Computed values

When Li₃Ba₂TaN₄ [No. 15] is calculated with PBEsol, the atomic volume is 15 Å³/atom.
When Pt₃Ge [No. 140] is calculated with PBEsol, the atomic volume is 15 Å³/atom.
We ran PBEsol on LiCNS [No. 62] and found that its atomic volume is 15 Å³/atom.
When Hf3Cr3AsP2 [P-62m] is calculated with HSE03, the atomic volume is 15 Å³/atom.
When Sr₃AsSb [No. 59] is calculated with PBEsol, the atomic volume is 35 Å³/atom.
We ran MACE-MPA-0 (machine-learned potential) on Ti₂Mn₃Te₄ [No. 8] and found that its atomic volume is 22 Å³/atom.
We ran PBEsol on Ti₅NbAl₆ [No. 71] and found that its atomic volume is 16 Å³/atom.
We ran EAM (force field) on Pt₄PdAu [No. 123] and found that its atomic volume is 15 Å³/atom.
We ran EAM (force field) on PdNi₄ [No. 87] and found that its atomic volume is 12 Å³/atom.
When chalcopyrite MgSnSb₂ is calculated with PBEsol, the atomic volume is 34 Å³/atom.
We ran PBEsol on Ca3Sn [P63/mmc] and found that its atomic volume is 30 Å³/atom.
We ran r2SCAN on Zr₄Pt₄SnGeSi₂ [No. 6] and found that its atomic volume is 20 Å³/atom.
We ran MACE-MPA-0 (machine-learned potential) on NiAuSn₄ [No. 123] and found that its atomic volume is 24 Å³/atom.
When Ba₂CaSnTe₄ [No. 10] is calculated with r2SCAN, the atomic volume is 38 Å³/atom.
We ran PET-MAD-S 1.6 (machine-learned potential) on YH2Cl [P6/mmm] and found that its atomic volume is 17 Å³/atom.
We ran PBEsol on LaCu₄Si₂ [No. 10] and found that its atomic volume is 15 Å³/atom.